Computed values

[PET-MAD-S 1.6+D3(BJ) (machine-learned potential)] monoclinic HfZr₃Se₆Te₂ (space group #8), chlorine at the selenium position (site 4 of 6), 1 in 24: substitutional energy = -0.8 eV
[DFT (r2SCAN)] trigonal SnSi₃C₂Ge₂ (space group #156), bismuth at the silicon position (next to 3 C and 1 Ge), 1 in 12: substitutional energy = 0.4 eV
[DFT (r2SCAN)] tetragonal Ti₂VMo₅ (space group #139), niobium at the vanadium position, 1 in 4: substitutional energy = -0.1 eV
[hybrid DFT (HSE06)] 4H-SiC (space group #186), niobium at the silicon position (site 1 of 2), 1 in 16: substitutional energy = 3.6 eV
[r2SCAN+rVV10] monoclinic TiNbCo₈Cu₂ (space group #8), zinc at the copper position (next to 12 Co, 3 Cu and 1 Nb), 1 in 6 (remark: doubtful: it includes the strain energy of another functional's geometry): substitutional energy = -0.5 eV
[rVV10] beta-As2Te3 (space group R-3m), Ca substituting for Te (6-fold site), 1 in 21: substitutional energy = -0.9 eV
[MACE-MPA-0 (machine-learned potential)] antiperovskite Y₃AlC, boron at the carbon position, 1 in 8: substitutional energy = 1.6 eV
[SCAN+rVV10] Mo5RuPtAl (space group Pmm2), Ni substituting for Pt, 1 in 4 (remark: doubtful: it includes the strain energy of another functional's geometry): substitutional energy = 1.1 eV
[hybrid DFT (HSE06)] Na2LiTaS4 (space group P-42m), W substituting for Ta, 1 in 4: substitutional energy = 2.7 eV
[DFT (r2SCAN)] tetragonal AgInS₂, gold at the indium position, 1 in 8: substitutional energy = 3.2 eV
[hybrid DFT (HSE06)] wattersite (CrHg₅O₆), silver at the mercury position (site 1 of 3), 1 in 10 (remark: doubtful: it includes the strain energy of another functional's geometry): substitutional energy = 0.8 eV
[DFT (r2SCAN)] monoclinic Na₂AcYSe₄ (space group #10), lead at the sodium position (site 1 of 2), 1 in 8: substitutional energy = 2.7 eV